Computed values

We ran r2SCAN meta-GGA on Na5CuO2(OH)2 [No. 62] and found that its d_NN(O–H) is 0.97 Å, its d_NN(Cu–O) is 1.77 Å and its d_NN(Na–O) is 2.23 Å.
When HfTa2Mo [No. 123] is calculated with r2SCAN meta-GGA, the orbital-resolved DOS at E_F for Hf 5d (eV⁻¹ per Hf atom) is 1.07, the orbital-resolved DOS at E_F for Ta 5d (eV⁻¹ per Ta atom) is 1.07 and the orbital-resolved DOS at E_F for Mo 4d (eV⁻¹ per Mo atom) is 0.82.
When La2NiAg2 [No. 12] is calculated with r2SCAN meta-GGA, the product of resistivity and electron mean free path along the least favourable axis is 32.5 ×10⁻¹⁶ Ω m².
When BaAlSn2 [No. 63] is calculated with r2SCAN meta-GGA, the orbital-resolved DOS at E_F for Ba 5d (eV⁻¹ per Ba atom) is 0.30, the orbital-resolved DOS at E_F for Al 3p (eV⁻¹ per Al atom) is 0.19, the orbital-resolved DOS at E_F for Sn 5s (eV⁻¹ per Sn atom) is 0.068 and the orbital-resolved DOS at E_F for Sn 5p (eV⁻¹ per Sn atom) is 0.36.
When Ti3Ni5 [No. 123] is calculated with r2SCAN meta-GGA, the mean ε2 over 800–2500 nm (interband only, no Drude term) is 22.
When CaScF5 [No. 15] is calculated with r2SCAN meta-GGA, the Bader volume averaged over Ca sites is 11.9 Å³, the Bader volume averaged over Sc sites is 8.1 Å³ and the Bader volume averaged over F sites is 17.2 Å³.
When Tl2CuAsCl6 [No. 225] is calculated with r2SCAN meta-GGA, the r2SCAN band gap without spin-orbit coupling is 0.70 eV.
When La6Sb3AsSe2 [C2/m] is calculated with r2SCAN+rVV10, the orbital-resolved DOS at E_F for Se 4p (eV⁻¹ per Se atom) is 0.048.
We ran r2SCAN meta-GGA on Sr6Au5Bi [No. 65] and found that its d_NN(Sr–Au) is 3.29 Å and its d_NN(Sr–Bi) is 3.39 Å.
We ran r2SCAN meta-GGA on LaIn2Ge [P4/mmm] and found that its size of the In NMR quadrupolar coupling C_Q is 148 MHz, its In NQR frequency ν_NQR (highest line) is 23.0 MHz, its zz component of the Ge electric-field-gradient tensor in its principal axis system is 16.2 ×10²¹ V/m², its (V_xx − V_yy)/V_zz at the Ge site is 0.00, its size of the Ge NMR quadrupolar coupling C_Q is 76.9 MHz and its Ge NQR frequency ν_NQR (highest line) is 12.8 MHz.
We ran r2SCAN+rVV10 on Na(BF4)2 [No. 12] and found that its DOS effective mass m_d* of the conduction band is 20 m_0, its effective density of states at the conduction band edge at room temperature is 2.2e+21 cm^-3, its hole eff. mass is 7.6 m_0, its density-of-states mass m_d* for holes is 12 m_0, its hole effective density of states (Nv) at room temperature is 1.1e+21 cm^-3 and its ΔE to next VB (same spin) is 0.14 eV.
When Cs2SnBr4Cl2 [No. 12] is calculated with r2SCAN + SOC, the hole-band spin splitting is 0.00 meV, the valence-band spin-splitting constant is 0.00 eV Å, the CB spin splitting is 0.00 meV and the spin-splitting strength α in the conduction band is 0.00 eV Å.